First-principles data

Compound & Case & Functional & Shortest distance from the molecule's Ga to an inhibitor's H [Å] & Height of the precursor's Ga above the undisturbed layer's top heavy atom [Å] & Net Bader charge of the adsorbed molecule [e] \\
\hline
clean (110) facet of Mo & trimethylgallium adsorbed on a full inhibitor layer of butanethiol (bound by BuSH → C4H9S* + ½ H2; 5.9 per nm²), less one molecule per cell,, surface cell area 1.54 nm² & r2SCAN+rVV10 & 3.01 & 2.2 & 0.00 \\